| crystal | symmetry | system | theory | remark | result |
|---|---|---|---|---|---|
| CoPdP (100) | No. 129 | thickness t = 3.6 Å | TM | doubtful | DOS within ~0.2 eV of E$_{F}$ 0.714 states/eV per atom |
| ZrTiPd$_{2}$ | - | thin film exposing the (110) face, thickness ≈ 13 Å, indices referred to the ordered cell, Pt substituted for the outermost Pd | v2-sregTM | - | DOS within ~0.2 eV of E$_{F}$ 0.956 states/eV per atom |
| NiSnBi | - | (11-20) film, about 8 Å thick (on the ordered crystal's own axes), with Sb for the outermost Sn | optPBE-vdW | doubtful | DOS within ~0.2 eV of E$_{F}$ 0.448 states/eV per atom |
| VSn (001) | No. 139 | thickness t = 22.3 Å | r2SCAN meta-GGA | - | DOS within ~0.2 eV of E$_{F}$ 0.628 states/eV per atom |
| LaZn$_{3}$Si (100) | No. 107 | thickness t = 8.3 Å | HSE06 hybrid DFT | - | DOS within ~0.2 eV of E$_{F}$ 0.497 states/eV per atom |
| MgGdAg | No. 189 | - | PBEsol+SOC | not the ground state | DOS within ~0.2 eV of E$_{F}$ 1.325 states/eV per atom; maximum site-projected spin moment 6.796 μ_B; largest magnitude of the atomic orbital moment μ$_{L}$ 0.127 μ_B |
| ZrPd4Al3 | R-3m | (10-10) surface, 5.0 Å film | r2SCAN meta-GGA | - | DOS within ~0.2 eV of E$_{F}$ 0.402 states/eV per atom |
| YRu$_{2}$Ge$_{2}$ (100) | No. 139 | thickness t = 6.3 Å | BEEF-vdW | - | DOS within ~0.2 eV of E$_{F}$ 0.736 states/eV per atom |
| DyAgPb | No. 186 | - | TASK | - | DOS within ~0.2 eV of E$_{F}$ 1.603 states/eV per atom; spin polarization around the Fermi energy -93.80 %; maximum site-projected spin moment 4.674 μ_B |
| Sc$_{3}$RuGa$_{2}$Al$_{3}$ (10-10) | No. 189 | thickness t = 17.2 Å | HSEsol | - | DOS within ~0.2 eV of E$_{F}$ 0.442 states/eV per atom |
| Ti$_{4}$Al | No. 74 | - | DFT (PBEsol) | - | DOS within ~0.2 eV of E$_{F}$ 1.240 states/eV per atom |
| Zr$_{3}$Rh$_{2}$PdAl$_{3}$ (10-10) | No. 189 | thickness t = 12.3 Å | HSE06 hybrid DFT | - | DOS within ~0.2 eV of E$_{F}$ 0.506 states/eV per atom |
| BaYZn$_{2}$Ge$_{2}$ (11-20) | No. 164 | thickness t = 8.5 Å | HSE06 hybrid DFT | - | DOS within ~0.2 eV of E$_{F}$ 0.595 states/eV per atom |
| AuZn$_{2}$Ga | - | thin film exposing the (110) face, roughly 7 Å in thickness, outermost Au sites occupied by Ag | rMS-RPBEl | - | DOS within ~0.2 eV of E$_{F}$ 0.276 states/eV per atom |
| YAl (001) | No. 63 | thickness t = 11.0 Å | HSE12+SOC | - | DOS within ~0.2 eV of E$_{F}$ 0.556 states/eV per atom |
| ScIrSn (10-10) | No. 189 | thickness t = 6.5 Å | DFT (PBEsol) | - | DOS within ~0.2 eV of E$_{F}$ 0.729 states/eV per atom |
| L21 TiPd$_{2}$In | - | - | MS-B86bl | - | DOS within ~0.2 eV of E$_{F}$ 0.797 states/eV per atom; Fermi-surface average of v$_{F}$ 3.307 10⁵ m/s |
| SrLa$_{2}$ (10-11) | No. 164 | thickness t = 12.4 Å | vdW-DF-C09 | - | DOS within ~0.2 eV of E$_{F}$ 1.506 states/eV per atom |
| Ag$_{4}$Al (100) | No. 87 | thickness t = 9.5 Å | DFT (PBEsol) | doubtful | DOS within ~0.2 eV of E$_{F}$ 0.315 states/eV per atom |
| SrAu5Ga | I-4m2 | (100) surface, 7.1 Å film | TASK | - | DOS within ~0.2 eV of E$_{F}$ 0.259 states/eV per atom |
| YbAu$_{2}$Si$_{2}$ | No. 139 | - | HSE06 hybrid DFT | doubtful | DOS within ~0.2 eV of E$_{F}$ 0.222 states/eV per atom |
| CaPd$_{4}$Sn$_{2}$ (101) | No. 140 | thickness t = 14.5 Å | DFT-LDA | - | DOS within ~0.2 eV of E$_{F}$ 0.401 states/eV per atom |
| PdZn$_{5}$ (10-10) | No. 189 | thickness t = 4.1 Å | HSE06 hybrid DFT | doubtful | DOS within ~0.2 eV of E$_{F}$ 0.486 states/eV per atom |
| AgCu2Sn4 | R-3m | (10-11) surface, 7.4 Å film | r2SCAN meta-GGA | - | DOS within ~0.2 eV of E$_{F}$ 0.387 states/eV per atom |
| AuCu$_{2}$ (110) | No. 139 | thickness t = 10.8 Å | N12 | - | DOS within ~0.2 eV of E$_{F}$ 0.302 states/eV per atom |
| CaLa$_{2}$Te$_{3}$ (10-10) | No. 164 | thickness t = 11.7 Å | r2SCAN meta-GGA | - | DOS within ~0.2 eV of E$_{F}$ 0.787 states/eV per atom |
| Ti5S4 | I4/m | (110) surface, 6.6 Å film | MS1 | - | DOS within ~0.2 eV of E$_{F}$ 0.448 states/eV per atom |
| Ti$_{4}$TaAl$_{5}$ (110) | No. 10 | thickness t = 7.7 Å | optB88-vdW | - | DOS within ~0.2 eV of E$_{F}$ 0.986 states/eV per atom |
| hexagonal C40 TiSi$_{2}$ (0001) | - | thickness t = 4.4 Å | DFT (PBEsol) | - | DOS within ~0.2 eV of E$_{F}$ 0.763 states/eV per atom |
| Ni3Sn-type Ni$_{3}$In (10-10) | - | thickness t = 4.6 Å | DFT (PBEsol) | - | DOS within ~0.2 eV of E$_{F}$ 1.297 states/eV per atom; spin polarization around the Fermi energy -55.48 %; maximum site-projected spin moment 0.425 μ_B |
| Ag$_{8}$P | No. 139 | - | HSE12s | - | DOS within ~0.2 eV of E$_{F}$ 0.230 states/eV per atom |
| La2CoAg | P21/m | - | DFT-LDA | - | DOS within ~0.2 eV of E$_{F}$ 0.708 states/eV per atom |